PET-OMat-S (machine-learned potential) predicts that HgZn5STe3Se2 (Pm) has a formation energy of -0.50 eV per atom.
LDA predicts that RbKNaAuF6 (F-43m) has a density of states within about 0.2 eV of the Fermi level of 0.875 states/eV per atom.
HSE gives CaInSi (P63/mmc) (at 2 GPa) a calculated band gap of 0.00 eV.
GGA-PBEsol predicts that chalcopyrite-type CuPN2 (-0.8% (100) biaxial strain) has a calculated band gap of 1.71 eV.